Computed values

r²SCAN+rVV10 run on amorphous SiO2 surface bearing 4.1 Si-CH3 groups per square nanometer, etch step (*O)3Si(CH3) + HF(g) + NH3(g) → (*O)2SiF(CH3) + *OH + NH3(g) (HF breaking the Si-O back bond, with NH3 as the proton's relay), at the Si that starts bonded to O at 1.62, O at 1.64, O at 1.67 and C at 1.85 Å, whose 1.62 Å bond breaks, 1.45 nm² cell (remark: may include the release of crowding strain; one patch of a glass that a learned potential made; one site of one small amorphous model) finished: final-state length of the newly formed Si–F bond = 1.59 Å, final-state length of the newly formed O–H bond = 0.96 Å
r²SCAN+rVV10 run on (111) surface of silicon with one F atop every top-layer Si atom, etch step (*Si)3Si• + CH2F2(g) → (*Si)3SiF + CH2F(g) (the dangling bond taking F from CH2F2), 1.15 nm² cell finished: product-state length of the new Si-F bond = 1.60 Å